Simulation summary

Mn2HgS2Te [No. 44] by HSE06 (remark: not the ground state) => largest single-site spin moment (m_max) 4.486 μB
ordered Al0.5Ga0.5Te [No. 8], -1.5% equibiaxial strain in (001) by TM => calculated band gap E_g 1.0 eV
C4H5N3O2 [P1], -2% uniaxial strain along [010] by HSE06+D3 => longest C–neighbour distance in the first coordination sphere 1.411 Å, mean ε_trans 0.310 %
Pt2B [No. 194] by MACE-MPA-0 (machine-learned potential) => K_0 199 GPa
Pb6HgSTe6 [No. 160] by PBEsol (remark: doubtful: the gap is so narrow that the bands may be inverted) => m_h* (harmonic average over directions) 0.275 m_e
BaCaPb [Pnma], -0.5% biaxial strain in the (100) plane by SevenNet-l3i5+D3(BJ) (machine-learned potential) => mean atomic volume 38 Å³/atom
C14H4Se12 [No. 2] by r²SCAN+D3(BJ)-ATM => electron effective mass 2.28 m_e
AlSCl [No. 160], uniaxial strain ∥ [11-20]: +0.8% by rev-vdW-DF2 => median optical excitation energy 7.569 eV, E_strain 0.326 meV per atom, uniaxial normal stress (compression negative) 0.620 GPa